With PET-OMAD-S (machine-learned potential), we obtain for Mg₂ZnHg₉S₆Te₆ in #8 (remark: without LO-TO splitting) a highest Γ-point phonon frequency of 349 cm-1.
With PET-OMat-S (machine-learned potential), we obtain for Cd₄N₂Se in #63 (remark: without LO-TO splitting) a highest Γ-point phonon frequency of 444 cm-1.